Calculated properties

Calculations on cubic VAu3 (space group Pm-3m) with MACE-MPA-0 (machine-learned potential) yield a volume of 17.6 Å³/atom.